First-principles data

| crystal | system | method | remark | adsorption energy E_ads (negative = bound) [eV] |
|---|---|---|---|---|
| HCOOH adsorbed on the (211) face of rhodium with an existing adlayer of 1.7 EtCp/nm² | cell cross-section 1.78 nm^2 | optB88-vdW//rev-vdW-DF2 | the same calculation in rev-vdW-DF2 missed its lab check on clean surfaces | -1.05 |